DFT results

According to DFT (r2SCAN), tetragonal ordered Cs₀.₇₅Rb₀.₂₅Br (space group I4/mmm, tetragonal) has a unit-cell edge length a of 7.234 angstrom and a lattice parameter c of 14.45 angstrom.
According to hybrid DFT (HSE06), monoclinic Ga₅AlP₄As₂ (space group Cm, monoclinic) has a unit-cell edge length a of 6.780 angstrom, a b of 11.75 angstrom, a lattice parameter c of 6.782 angstrom, a density of 4.233 g cm⁻³, an average nearest-neighbor distance of 2.380 angstrom and a ∠(a, c) of the conventional cell of 109.4 °.
At the DFT (PBEsol) level, orthorhombic La₂FePd₃As₄ (space group C222, orthorhombic) (remark: not the ground state) shows a unit-cell edge length a of 6.139 angstrom, a b of 6.147 angstrom and a lattice parameter c of 9.885 angstrom.
At the DFT (PBEsol) level, a film with its surfaces parallel to the (101) planes of CuInSn (~11 Å thick ({111} of the parent cubic lattice)) shows a unit-cell edge length a of 4.453 angstrom, a b of 7.767 angstrom, an average nearest-neighbor distance of 2.705 angstrom and a vertical height h between the lowest and highest atoms of 9.271 angstrom.
At the DFT (r2SCAN) level, cubic ordered Ba₀.₅Sr₀.₂₅Ca₀.₂₅ (space group F-43m, cubic) shows a unit-cell edge length a of 9.650 angstrom.
At the DFT (r2SCAN) level, cubic Y₄Bi₃ (space group I-43d, cubic) shows a unit-cell edge length a of 9.376 angstrom.
According to DFT (r2SCAN), a Cr-on-Nb substitution in CuAu-type NbIr (1 in every 16 substituted) has a unit-cell edge length a of 2.849 angstrom, a lattice parameter c of 3.863 angstrom, an average distance from the dopant site to its 12 nearest neighbors of 2.732 angstrom and a ΔV_atom/V_atom of -0.976 %.
According to r²SCAN+D3(BJ), a Bi-on-Hf substitution (site 1 of 2) in monoclinic Hf₂ZrTaS₈ (space group P2/m, monoclinic) (1 in every 4 substituted) has a unit-cell edge length a of 6.291 angstrom, a b of 3.617 angstrom, a lattice parameter c of 11.61 angstrom, an average distance from the dopant site to its 6 nearest neighbors of 2.682 angstrom and a ΔV_atom/V_atom of 1.902 %.
At the DFT (r2SCAN) level, tetragonal CaPtPdAl₂ (space group P4/nmm, tetragonal) shows a unit-cell edge length a of 4.335 angstrom and a lattice parameter c of 9.980 angstrom.
According to DFT (r2SCAN), a Si-on-Sb substitution in orthorhombic Ti₂FePtSb₂ (space group Fdd2, orthorhombic) (1 in every 8 substituted) has a unit-cell edge length a of 8.548 angstrom, a b of 8.541 angstrom, a lattice parameter c of 11.91 angstrom, an average distance from the dopant site to its 10 nearest neighbors of 2.750 angstrom and a ΔV_atom/V_atom of -0.933 %.
At the DFT (PBEsol) level, a film with its surfaces parallel to the (001) planes of NbRh (slab thickness of about 11 Å) shows a unit-cell edge length a of 2.821 angstrom, a b of 4.832 angstrom, an average nearest-neighbor distance of 2.648 angstrom and a vertical height h between the lowest and highest atoms of 9.111 angstrom.
According to DFT (r2SCAN), monoclinic Sc₅AsSe₅ (space group C2/m, monoclinic) has a unit-cell edge length a of 12.18 angstrom, a b of 5.439 angstrom, a lattice parameter c of 7.673 angstrom, a density of 4.781 g cm⁻³, an average nearest-neighbor distance of 2.690 angstrom and a ∠(a, c) of the conventional cell of 108.3 °.